* Bi3YLu2O9 [P31m]: DFT (PBE) (remark: doubtful: the cell and its end members may not have kept one structure) mixing energy relative to BiYO3 and BiLuO3 in the P3m1 structure 0.548 meV atom⁻¹